Simulation summary

| compound | case | method | remark | atomic moment of titanium by Hirshfeld analysis [μB] | total spin moment M_tot [μB] |
|---|---|---|---|---|---|
| one Ti atom on free-standing pristine monolayer 1H-WSe2, at 6% biaxial tension | where it lands | r²SCAN+rVV10 | the spin state depends on the k-mesh | 2.01 | 2 |